{"compound": "monoclinic ferric arsenate (FeAsO4)", "space_group": "C2", "system": "neutral missing iron atom, 24-atom cell", "method": "PBEsol", "net μ_spin per cell [Bohr magnetons]": 4, "largest local spin magnetic moment μ_spin [Bohr magnetons]": 3.669}